First-principles data

NbAu<sub>2</sub>(11-20) on top of MgO<sub>2</sub>H<sub>2</sub>(0001), coincidence cell 2 was studied in r2SCAN+rVV10, where its minimum distance across the interface d<sub>min</sub> equals 2.11 angstrom and its dipole potential step across the interface equals 3.78 eV. Within r2SCAN+rVV10 with HSE06 band edges, a SiS<sub>2</sub>(010)/CaF<sub>2</sub>(110) heterostructure is found to have a valence band offset E<sub>v</sub>(film) − E<sub>v</sub>(substrate) of 2.00 eV and a conduction band offset E<sub>c</sub>(film) − E<sub>c</sub>(substrate) of -3.62 eV.